Computed values

When tetragonal Ta$_{4}$RuCo (I422, tetragonal) is calculated with HSE06 hybrid DFT, the volume is 16.1 Å³/atom.